According to r²SCAN+rVV10, the reaction Ru(chd)(CO)3 → Ru(chd)(CO)2* + CO* (Ru(chd)(CO)3 = tricarbonyl(1,3-cyclohexadiene)ruthenium) on bare TiN(100) slab (1.16 nm² cell) has a Bader atomic charge of the Ti atom taking part in the reaction, at the transition state of 1.88 e, a Bader atomic charge of the Ru atom taking part in the reaction, at the transition state of 0.67 e and a Bader atomic charge of the C atom taking part in the reaction, at the transition state of 0.65 e. At the r²SCAN+rVV10 level, the etch step CF4(g) → CF3 (on 1 O) + F (on 1 Ti) (CF4 breaking its C-F bond) on bare anatase TiO2(101) (1.16 nm² cell) shows a q_TS(Ti) of the reacting atom (Bader) of 2.38 e, a q_TS(O) of the reacting atom (Bader) of -1.05 e, a q_TS(C) of the reacting atom (Bader) of 2.49 e and a q_TS(F) of the reacting atom (Bader) of -0.63 e.